| crystal | method | range-separation parameter μ [Å⁻¹] |
|---|---|---|
| antifluorite Rb$_2$Te | a fit to the RPA's screening (on r2SCAN's bands) | 1.04 |